Computed values

[PBEsol ΔSCF on r2SCAN+rVV10 geometries] bare Cu(111), Br atom (bonded to 3 Cu of the surface) of adsorbed atomic Br, coverage 1.14 per nm² (remark: not checked against measurements): Br 3d5/2 XPS chemical shift referenced to Br bonded to H in the free HBr molecule after addition of the adsorbate-free surface's work function = -3.63 eV
[r2SCAN ΔSCF on r2SCAN+rVV10 geometries] HfO₂(1̄11) (monoclinic, hydroxylated, 2.3 terminal OH nm⁻² + 2.3 bridging OH nm⁻²), Br atom (in Br2HHfO; bonded to Hf, and to Hf of the surface; one of 2 alike) of the adsorbed product of the step O-HfBr3* + H2O → O-HfBr2(OH)* + HBr (earlier: HfBr4 binds at O-H and loses Br as HBr), coverage 0.76 × 10¹⁴ cm⁻² (remark: not checked against measurements; the product may have lower forms): Br 3d5/2 XPS chemical shift referenced to the Br atom bonded to Hf in the free HfBr₄ molecule = -2.26 eV, Br 3d5/2 CLS in the initial-state approximation, relative to Br bonded to Hf in isolated HfBr₄ molecules = -1.21 eV, final-state relaxation contribution to the Br 3d5/2 chemical shift from bromine bonded to hafnium in the free HfBr₄ molecule = -1.05 eV
[r2SCAN ΔSCF on r2SCAN+rVV10 geometries] NiSi(010) (clean surface, Pnma indexing, b = shortest axis), Br atom (bonded to Si of the surface) of adsorbed atomic Br, coverage 0.89 × 10¹⁴ cm⁻² (remark: not checked against measurements; the thin slab distorts; the surface is metastable, as it has a lower form): Br 3d5/2 XPS chemical shift referenced to Br bonded to H in the free HBr molecule after addition of the adsorbate-free surface's work function = -3.80 eV, initial-state term of ΔE_B(Br 3d5/2) relative to Br attached to H in HBr gas, after adding the work function Φ of the adsorbate-free surface = -0.29 eV, screening term in ΔE_B(Br 3d5/2) relative to H-bound Br in HBr(g), with the adsorbate-free work function φ added to the Fermi-referenced E_B = -3.51 eV
[r2SCAN ΔSCF on r2SCAN+rVV10 geometries] bare RuAl(110) surface, Br atom (bonded to Si; one of 2 alike) of intact adsorbed SiBr4, coverage 1.00 × 10¹⁴ cm⁻² (remark: not checked against measurements; at best metastable, as a reacted form is lower; a charge-transfer final state, so the main line may lie higher): Br 3d5/2 XPS chemical shift referenced to Br bonded to Si in the free SiBr₄ molecule after addition of the adsorbate-free surface's work function = -1.38 eV, screening term in ΔE_B(Br 3d5/2) relative to Si-bound Br in SiBr₄(g), with the adsorbate-free work function φ added to the Fermi-referenced E_B = -2.21 eV
[PBEsol ΔSCF on r2SCAN+rVV10 geometries] bare Si(100), with buckled dimers (p(2×2)), Br atom (in Br3Ti; bonded to Ti) of reacted TiBr4 (split into Br3Ti (on Si) and Br (on Si)), coverage 0.85 per nm² (remark: not checked against measurements; other products may be lower; less sure, as electrons probably drifted into a level that the hole pulls down): Br 3d5/2 XPS chemical shift referenced to the Br atom bonded to Ti in the free TiBr₄ molecule = -2.13 eV
[r2SCAN ΔSCF on r2SCAN+rVV10 geometries] amorphous Si3N4 with 4.3 NH2 and 4.3 NH per nm², Br atom (in Br3Hf; bonded to Hf; accepting an H bond from N; one of 2 alike) of reacted HfBr4 (split into Br3Hf (on N) and Br (on Si)), coverage 0.86 per nm² (remark: not checked against measurements; one small patch, and a learned potential made the glass; the surface is metastable, as it has a lower form; other products may be lower): Br 3d5/2 XPS chemical shift referenced to the Br atom bonded to Hf in the free HfBr₄ molecule = -2.83 eV, Br 3d5/2 CLS in the initial-state approximation, relative to Br bonded to Hf in isolated HfBr₄ molecules = -1.82 eV, final-state relaxation contribution to the Br 3d5/2 chemical shift from bromine bonded to hafnium in the free HfBr₄ molecule = -1.01 eV
[PBEsol ΔSCF on r2SCAN+rVV10 geometries] α-cristobalite SiO₂(101) surface with 4.9 single silanol groups per nm², Br atom (bonded to Hf; accepting an H bond from O; one of 4 alike) of intact adsorbed HfBr4, coverage 0.61 × 10¹⁴ cm⁻² (remark: not checked against measurements): Br 3d5/2 XPS chemical shift referenced to the Br atom bonded to Hf in the free HfBr₄ molecule = -1.65 eV
[PBEsol ΔSCF on r2SCAN+rVV10 geometries] Ru(0001) with 1 ML of H in fcc sites, Br atom (bonded to Ru of the surface) of reacted Br2 (split into 2 × Br (on Ru)), coverage 0.99 × 10¹⁴ cm⁻² (remark: not checked against measurements; other products may be lower): change in Br 3d5/2 binding energy from that of Br bonded to Br in Br₂ vapour, after adding the surface's pre-adsorption work function = -5.21 eV
[HSE06 ΔSCF on r2SCAN+rVV10 geometries] OH-terminated amorphous Al₂O₃ (7.2 OH nm⁻²), Br atom (no bond to the surface; accepting 3 H bonds from O) of reacted HBr (split into Br (with no bond to the surface) and H (on O)), coverage 0.90 × 10¹⁴ cm⁻² (remark: not checked against measurements; one small patch, and a learned potential made the glass; the surface is metastable, as it has a lower form; other products may be lower): Br 3d5/2 XPS chemical shift referenced to the Br atom bonded to H in the free HBr molecule = -3.89 eV